Calculated properties

BiSbSTe2 (R3m), sheet, 3 layers / PBE+D3(BJ) / calculated band gap 0.3 eV
ordered Sn0.5Ge0.5Se (Pmc2_1), 2D slab, 3 layers thick / rev-vdW-DF2 / cleavage energy 0.6 J/m2
hexagonal yttria (P-3m1), nitrogen at the oxygen position (NO) (6-fold site), dopant: N, 5.56% / PBEsol / net spin moment of the cell 1 μB / largest spin moment on one atom 0.688 μB
Ag2LuB6 (Cmmm) / PET-OMAD-S (machine-learned potential) / formation energy 0.1 eV/atom